mBEEF gives HfFeMg$_4$ in F-43m, cubic (remark: not the ground state) an average volume per atom of 20 Å³/atom.

r2SCAN gives Ti$_8$Fe$_6$IrPt in I4/mmm, tetragonal (biaxial ε$_∥$ = -3%, (110) plane) an average volume per atom of 13 Å³/atom.

optB86b-vdW predicts that Nb2WSi3C6 in P3m1 has an average volume per atom of 12 Å³/atom.

r2SCAN+rVV10 gives Sn$_2$Hg$_2$SeTe$_3$ in P3m1, trigonal an average volume per atom of 38 Å³/atom.

HSE06+D3 gives TFE (C$_2$F$_4$) in P2$_1$/c, monoclinic (under an applied pressure of 6 GPa) an average volume per atom of 10 Å³/atom.

PBEsol predicts that InPSTe$_2$ in Imm2, orthorhombic (under an applied pressure of 1 GPa) (remark: doubtful: it relaxed to a cell whose proportions differ from the given one's by over 8%) has an average volume per atom of 24 Å³/atom.

r2SCAN gives CaIn$_2$ in P6$_3$/mmc, hexagonal (biaxial ε$_∥$ = +1.5%, (11-20) plane) an average volume per atom of 28 Å³/atom.

r2SCAN+rVV10 gives CF3I in Cmce (at 0.5 GPa) an average volume per atom of 19 Å³/atom.

PBEsol predicts that Ag6BiAsO8 in R3 (remark: doubtful: it relaxed to a cell whose proportions differ from the given one's by over 8%) has an average volume per atom of 14 Å³/atom.

r2SCAN+rVV10 gives ordered MoS$_{0.5}$Se$_{1.5}$ in P-1, triclinic an average volume per atom of 21 Å³/atom.

r2SCAN gives MnCo2Pd in P3m1 an average volume per atom of 13 Å³/atom.

r2SCAN predicts that copper(II) tantalate (CuTa$_2$O$_6$) in P-42$_1$m, tetragonal has an average volume per atom of 11 Å³/atom.